According to DFT (LDA), VFeCoGa in F-43m, cubic has a density of states within about 0.2 eV of the Fermi level of 1.085 states/eV per atom, a mean Fermi velocity of 1.427 10⁵ m/s, a spin polarisation near the Fermi level of 44.21 % and a largest spin moment on one atom of 0.406 μB.
At the DFT-PBEsol level, CsRbCd2As2 in P4mm, tetragonal (remark: without LO-TO splitting) shows a highest zone-center phonon of 170 cm⁻¹.
At the PET-OMat-S (machine-learned potential) level, Ti2CuAl3 in Cmmm, orthorhombic shows a lowest optical phonon at the zone centre (negative if imaginary) of 133.4 cm⁻¹.
At the PET-MAD-S 1.6 (machine-learned potential) level, MgCd3Te3S in Cm, monoclinic shows a formation energy of -0.78 eV per atom.
According to PET-OMat-S (machine-learned potential), TaB3 in C2/m, monoclinic has a volume of 9.8 Å³ per atom.
According to HSE06+D3(BJ), W2S3Te in Pm has a volume of 18.5 Å³ per atom.
At the r2SCAN+rVV10 level, Ti5TaAl2C4 in P-3m1, trigonal shows a volume of 12.8 Å³ per atom.
According to optB88-vdW, PtIr2Cu3 in P-6m2, hexagonal has a volume of 13.8 Å³ per atom.